Task: estimate the r2SCAN+rVV10 result for one N2 molecule in a-As2Se3 (lowest-energy site in one cell, centered 3.27 Å from the nearest atom of the pristine glass, shortest contact N–Se 3.38 Å) (remark: not checked against measurements; a learned potential made the glass).
Answer: dissolution energy (referenced to the free gas, negative if favorable) -0.16 eV and vibrational zero-point contribution to the solution energy E_sol 0.02 eV

Q: What does PBE0-D3(BJ) on r2SCAN+rVV10 geometries give for one triplet O2 molecule in a-SiO_x with x = 1.5 (simulation cell: Si44O66) (min.-energy site, 1 cell, d(center–nearest atom) = 2.99 Å in pristine glass, min. contact d(O···O) = 2.99 Å) (remark: not checked against measurements; the glass is a bond-switching model; the search can miss sites where the gas takes an electron or reacts)?
A: The dissolution energy (referenced to the free gas, negative if favorable) is -0.19 eV.